{"compound": "ordered Cd₀.₅Mg₀.₅S₀.₅Te₀.₅", "space_group": "I4̄m2, tetragonal", "method": "PET-OMat-S (machine-learned potential)", "volume [Å³/atom]": 23.8}